Simulation summary

crystal & space group & method & computed least direct gap [eV] \\
\hline
ZnBe2S3 & Fdd2, #43 & r²SCAN & 3.55 \\
Bi2WO6 & C2/m, #12 & HSE & 3.40 \\